Computed values

[G0W0@ωB97X-D3(BJ)//ωB97X-D3(BJ)] gaseous SiH2FI, name: fluoroiodosilane: binding energy of occupied level 1 counted down from the HOMO, degenerate levels counted once = 10.4 eV, binding energy of occupied level 2 counted down from the HOMO, degenerate levels counted once = 12.2 eV, binding energy of occupied level 3 counted down from the HOMO, degenerate levels counted once = 13.4 eV, binding energy of occupied level 4 counted down from the HOMO, degenerate levels counted once = 16.1 eV, binding energy of occupied level 5 counted down from the HOMO, degenerate levels counted once = 16.5 eV, binding energy of occupied level 6 counted down from the HOMO, degenerate levels counted once = 16.5 eV
[G0W0@ωB97X-D3(BJ)//ωB97X-D3(BJ)] gaseous SiOCl2, name: dichlorooxosilicon: binding energy of occupied level 1 counted down from the HOMO, degenerate levels counted once = 11.5 eV, binding energy of occupied level 2 counted down from the HOMO, degenerate levels counted once = 11.9 eV, binding energy of occupied level 3 counted down from the HOMO, degenerate levels counted once = 13.1 eV, binding energy of occupied level 4 counted down from the HOMO, degenerate levels counted once = 13.1 eV, binding energy of occupied level 5 counted down from the HOMO, degenerate levels counted once = 13.5 eV, binding energy of occupied level 6 counted down from the HOMO, degenerate levels counted once = 14.4 eV
[G0W0@ωB97X-D3(BJ)//ωB97X-D3(BJ)] gaseous WF2Cl2, name: dichlorodifluorotungsten (remark: not checked against measurements): binding energy of occupied level 1 counted down from the HOMO, degenerate levels counted once = 8.7 eV, binding energy of occupied level 2 counted down from the HOMO, degenerate levels counted once = 12.1 eV, binding energy of occupied level 3 counted down from the HOMO, degenerate levels counted once = 12.4 eV, binding energy of occupied level 4 counted down from the HOMO, degenerate levels counted once = 12.6 eV, binding energy of occupied level 5 counted down from the HOMO, degenerate levels counted once = 13.0 eV, binding energy of occupied level 6 counted down from the HOMO, degenerate levels counted once = 13.1 eV
[G0W0@ωB97X-D3(BJ)//ωB97X-D3(BJ)] gaseous In(OMe)2, name: dimethoxoindium (remark: not checked against measurements): binding energy of occupied level 1 counted down from the HOMO, degenerate levels counted once = 8.4 eV, binding energy of occupied level 2 counted down from the HOMO, degenerate levels counted once = 9.8 eV, binding energy of occupied level 3 counted down from the HOMO, degenerate levels counted once = 10.2 eV, binding energy of occupied level 4 counted down from the HOMO, degenerate levels counted once = 10.6 eV, binding energy of occupied level 5 counted down from the HOMO, degenerate levels counted once = 10.7 eV, binding energy of occupied level 6 counted down from the HOMO, degenerate levels counted once = 11.5 eV
[G0W0@ωB97X-D3(BJ)//ωB97X-D3(BJ)] gaseous Te(SH)2, name: bis(sulfanyl)tellurium: binding energy of occupied level 1 counted down from the HOMO, degenerate levels counted once = 8.7 eV
[G0W0@ωB97X-D3(BJ)//ωB97X-D3(BJ)] gaseous RuH2F2, name: difluorodihydridoruthenium (remark: not checked against measurements): binding energy of occupied level 1 counted down from the HOMO, degenerate levels counted once = 10.8 eV, binding energy of occupied level 2 counted down from the HOMO, degenerate levels counted once = 11.2 eV, binding energy of occupied level 3 counted down from the HOMO, degenerate levels counted once = 11.8 eV, binding energy of occupied level 4 counted down from the HOMO, degenerate levels counted once = 13.4 eV, binding energy of occupied level 5 counted down from the HOMO, degenerate levels counted once = 14.0 eV, binding energy of occupied level 6 counted down from the HOMO, degenerate levels counted once = 14.1 eV
[G0W0@ωB97X-D3(BJ)//ωB97X-D3(BJ)] gaseous Ir(cod), name: (1,5-cyclooctadiene)iridium (remark: not checked against measurements): binding energy of occupied level 1 counted down from the HOMO, degenerate levels counted once = 5.8 eV, binding energy of occupied level 2 counted down from the HOMO, degenerate levels counted once = 7.0 eV, binding energy of occupied level 3 counted down from the HOMO, degenerate levels counted once = 7.3 eV, binding energy of occupied level 4 counted down from the HOMO, degenerate levels counted once = 7.5 eV, binding energy of occupied level 5 counted down from the HOMO, degenerate levels counted once = 7.8 eV, binding energy of occupied level 6 counted down from the HOMO, degenerate levels counted once = 8.1 eV
[G0W0@ωB97X-D3(BJ)//ωB97X-D3(BJ)] gaseous Zn(OiPr)2, name: diisopropoxozinc: binding energy of occupied level 1 counted down from the HOMO, degenerate levels counted once = 9.8 eV
[G0W0@ωB97X-D3(BJ)//ωB97X-D3(BJ)] gaseous GeH3Ph, name: phenylgermane: binding energy of occupied level 1 counted down from the HOMO, degenerate levels counted once = 9.3 eV, binding energy of occupied level 2 counted down from the HOMO, degenerate levels counted once = 10.9 eV, binding energy of occupied level 3 counted down from the HOMO, degenerate levels counted once = 12.1 eV, binding energy of occupied level 4 counted down from the HOMO, degenerate levels counted once = 12.4 eV, binding energy of occupied level 5 counted down from the HOMO, degenerate levels counted once = 12.8 eV, binding energy of occupied level 6 counted down from the HOMO, degenerate levels counted once = 13.6 eV
[G0W0@ωB97X-D3(BJ)//ωB97X-D3(BJ)] gaseous IrH(PF3)2, name: hydridobis(trifluorophosphine)iridium (remark: not checked against measurements): binding energy of occupied level 1 counted down from the HOMO, degenerate levels counted once = 8.9 eV, binding energy of occupied level 2 counted down from the HOMO, degenerate levels counted once = 9.2 eV, binding energy of occupied level 3 counted down from the HOMO, degenerate levels counted once = 10.4 eV, binding energy of occupied level 4 counted down from the HOMO, degenerate levels counted once = 13.0 eV, binding energy of occupied level 5 counted down from the HOMO, degenerate levels counted once = 13.4 eV, binding energy of occupied level 6 counted down from the HOMO, degenerate levels counted once = 15.0 eV
[G0W0@ωB97X-D3(BJ)//ωB97X-D3(BJ)] gaseous Al(iPr)Cl, name: chloro(isopropyl)aluminium (remark: not checked against measurements): binding energy of occupied level 1 counted down from the HOMO, degenerate levels counted once = 7.9 eV, binding energy of occupied level 2 counted down from the HOMO, degenerate levels counted once = 10.0 eV, binding energy of occupied level 3 counted down from the HOMO, degenerate levels counted once = 10.7 eV, binding energy of occupied level 4 counted down from the HOMO, degenerate levels counted once = 11.8 eV, binding energy of occupied level 5 counted down from the HOMO, degenerate levels counted once = 12.4 eV, binding energy of occupied level 6 counted down from the HOMO, degenerate levels counted once = 12.4 eV
[G0W0@ωB97X-D3(BJ)//ωB97X-D3(BJ)] gaseous RhMe(CO)3, name: tricarbonyl(methyl)rhodium (remark: not checked against measurements): binding energy of occupied level 1 counted down from the HOMO, degenerate levels counted once = 8.3 eV, binding energy of occupied level 2 counted down from the HOMO, degenerate levels counted once = 9.1 eV, binding energy of occupied level 3 counted down from the HOMO, degenerate levels counted once = 9.6 eV, binding energy of occupied level 4 counted down from the HOMO, degenerate levels counted once = 9.8 eV, binding energy of occupied level 5 counted down from the HOMO, degenerate levels counted once = 10.2 eV, binding energy of occupied level 6 counted down from the HOMO, degenerate levels counted once = 13.2 eV